DFT results

At the r²SCAN level, intermetallic TiAg₃Zn₄ (P4/mmm) shows a V/N of 15.5 Å^3/atom.
At the r²SCAN level, the nickel indium arsenide Ni₇InAs₂ (I4/mmm) shows a bare Drude plasma energy of 3.83 eV, a smallest eigenvalue of the unscreened plasma frequency tensor of 3.73 eV, a lowest plasmon energy of 16.60 eV, a negative of the ratio of the real to the imaginary part of the permittivity at 633 nm of 0.46, a solar-weighted absorptance of an optically thick sample of 37 % and a light transmittance τv of a 10 nm layer of 29 %.
At the r²SCAN level, the tantalum phosphide TaP (P6̄m2) shows a shortest Ta–P bond length of 2.53 Å.
At the r²SCAN+rVV10 level, C₁₃H₁₄OS (P1̄) shows a 2p orbital population per C atom (occupied states) of 2.8, a VBM-referenced center of mass of the occupied C 2p partial DOS of -4.87 eV, a 1s orbital population per H atom (occupied states) of 0.7, a VBM-referenced center of mass of the occupied H 1s partial DOS of -5.18 eV, a 2p orbital population per O atom (occupied states) of 4.1 and a VBM-referenced center of mass of the occupied O 2p partial DOS of -5.80 eV.
According to r²SCAN+rVV10, Mn₂SSe₃ (P3̄m1) has a plasma energy ħω_p of 2.04 eV, a √⟨v_F²⟩ of 3.61 ×10⁵ m/s, a ρλ of 45.5 ×10⁻¹⁶ Ω m², a lowest free-carrier plasma energy of 2.02 eV, a largest principal plasma frequency of 2.05 eV and a ρ0λ along the best axis of 44.2 ×10⁻¹⁶ Ω m².
At the r²SCAN level, YMoB4 (Pbam) shows a G of 200 GPa, a tensile modulus of 460 GPa, a Poisson's ratio σ of 0.15, a volumetric mass density of 5.96 g/cm³, a bulk modulus B of 221 GPa and a universal anisotropy of 0.04.
At the r²SCAN level, intermetallic Y₂Pd₃Al₅ (Ibam) shows a plasma energy ħω_p of 2.43 eV, a √⟨v_F²⟩ of 3.23 ×10⁵ m/s, a ρλ of 30.5 ×10⁻¹⁶ Ω m², a lowest free-carrier plasma energy of 1.97 eV, a largest principal plasma frequency of 3.15 eV and a ρ0λ along the best axis of 19.3 ×10⁻¹⁶ Ω m².
At the r²SCAN level, intermetallic PrRhSn (P6̄2m) shows a 5d orbital population per Pr atom (occupied states) of 2.2, a centre of gravity of the occupied Pr 5d states with respect to the Fermi energy of -2.24 eV, a 4d orbital population per Rh atom (occupied states) of 8.4, a centre of gravity of the occupied Rh 4d states with respect to the Fermi energy of -2.20 eV, a 5s orbital population per Sn atom (occupied states) of 1.3 and a centre of gravity of the occupied Sn 5s states with respect to the Fermi energy of -7.59 eV.